Simulation summary

WC run on B2 GaRh (Pm-3m), (110) slab, 6.4-Å-thick slab finished: work function = 4.7 eV
GGA-PBEsol run on V4N3, (100) surface slab, around 8 angstroms thick, outermost vanadium swapped out for iron finished: calculated E_g = 0.0 eV
GGA-PBEsol run on diiron carbide (Pbcm), (010) slab, 9.7-Å-thick slab finished: surface energy γ = 3.4 J m-2
HSE06 hybrid DFT run on SbSe2, Bi at the Sb position (Bi_{Sb}) in a sheet, 1 out of 12 finished: calculated energy separation between the highest filled and lowest empty states = 0.000 eV